DFT results

Calculations on orthorhombic ScCrO3 in Pnma, orthorhombic with r2SCAN+U yield a mean local plus induced spin moment per Cr atom of 3 Bohr magnetons.

Calculations on tetragonal Cs2AuBr4 in P4/mmm, tetragonal with r2SCAN+rVV10 shifted to the HSE06 gap yield a zero-frequency electronic refractive index of 2.02, a high-frequency dielectric constant of 4.08, a refractive index at 589 nm of 1.61, a long-wavelength Δn of 0.529, a birefringence at a wavelength of 589 nm of 0.088 and a lowest photon energy with direct absorption coefficient α_dir ≥ 1 μm⁻¹ of 1.45 eV.

With r²SCAN, we obtain for Ba2Pd4GaSn3 in P-4m2 a ρλ along the worst axis of 28.7 ×10⁻¹⁶ Ω m².

With r²SCAN, we obtain for monoclinic Eu3Al2Ge4 in C2/m, monoclinic (remark: metallic, and in good metals electrons carry most of the heat) a bulk-to-shear modulus ratio of 1.47, a longitudinal wave speed cL of 4.06 km s⁻¹, a S-wave velocity VS of 2.43 km s⁻¹, an average elastic wave velocity vm of 2.68 km s⁻¹, a TD of 281 K and a lower limit of lattice thermal conductivity of 0.61 W m-1 K-1.

With HSE06, we obtain for triclinic CuSn(NH3)2(OH)6 in P-1, triclinic a calculated smallest direct band-gap energy Eg,dir of 4.38 eV and a calculated fundamental gap including spin–orbit effects of 4.34 eV.

With r²SCAN, we obtain for tetragonal La2Rh3InGe4 in P-4m2, tetragonal a La 5d electron count per atom (filled states) of 2.1, an EF-referenced center of mass of the occupied La 5d partial DOS of -2.49 eV, a La 4f electron count per atom (filled states) of 0.2, an EF-referenced center of mass of the occupied La 4f partial DOS of -1.71 eV, a Rh 4d electron count per atom (filled states) of 8.4 and an EF-referenced center of mass of the occupied Rh 4d partial DOS of -2.45 eV.

Calculations on monoclinic La2ScGa2 in C2/m, monoclinic with r²SCAN yield a ρλ along the worst axis of 64.6 ×10⁻¹⁶ Ω m² and a spin polarization P of the electric current of 14 %.

With r²SCAN, we obtain for orthorhombic LaMg10Pd2 in Fmmm, orthorhombic a modulus of the palladium nuclear quadrupole coupling e²Qq/h of 129 MHz and a max. NQR freq. (Pd) of 36.6 MHz.